{"formula": "Cu2SiO3", "sg": "Cmc21", "case": "(110) surface, 14.0 Å film", "xc": "GAM", "computed E_g^dir [eV]": 1.255}
{"formula": "NbCrN", "sg": "P4/nmm", "case": "(110) surface, 10.6 Å film", "xc": "HSE06", "remark": "doubtful: it includes the strain energy of another functional's geometry", "surface energy per unit area [J/m²]": 2.28}
{"formula": "BaMgAuGa2", "sg": "Imm2", "case": "(100) surface, 11.1 Å film", "xc": "r²SCAN", "average nearest-neighbor distance [Å]": 2.816, "film thickness (nucleus to nucleus) [Å]": 9.043, "shortest interatomic distance [Å]": 2.621}
{"formula": "Ge₄C", "sg": "R3̄m", "xc": "r²SCAN", "E_form [eV per atom]": 0.48}
{"formula": "Co₃Si", "sg": "I4/mmm", "xc": "SevenNet-0 (machine-learned potential)", "volume per atom [Å³/atom]": 10.7}
{"formula": "μ-Ta₆Co₇", "xc": "HSE06", "density of states N(E) averaged over approximately E_F ± 0.4 eV [states/eV per atom]": 0.645}
{"formula": "TlCdSb", "sg": "Pnma", "case": "(010) surface plane, d_slab = 4.9 Å", "xc": "vdW-DF-C09", "CBM depth below vacuum [eV]": 3.45}
{"formula": "Cd2GeAs4", "sg": "Pnma", "case": "Mn substituting for Ge, 1 in 4", "xc": "AM05", "remark": "doubtful: it includes the strain energy of another functional's geometry", "substitutional energy [eV]": 1.37}
{"formula": "NpSi", "sg": "Cmcm", "case": "(001) surface, 10.2 Å film", "xc": "PBEsol", "surface energy per unit area [J/m²]": 1.74}
{"formula": "LaY₂Lu₃O₉", "sg": "Cm", "case": "neutral La self-interstitial (Laᵢ), 30 atoms per supercell", "xc": "r²SCAN", "max. displacement of host atoms [Å]": 0.575}
{"formula": "Na₂YInI₆", "sg": "R3", "case": "substitutional Mn impurity at the Na site (Mn_Na) (site 2 of 2), 1/6 substitution", "xc": "r2SCAN+rVV10", "net spin magnetic moment per cell [μ_B]": 4, "highest spin magnetic moment among all atomic sites [μ_B]": 4.171}
{"formula": "Fe6BSi2", "sg": "P31m", "xc": "r²SCAN", "density of states N(E) averaged over approximately E_F ± 0.4 eV [states/eV per atom]": 0.421, "degree of spin polarisation around E_F [%]": -54.06, "highest spin magnetic moment among all atomic sites [μ_B]": 2.487}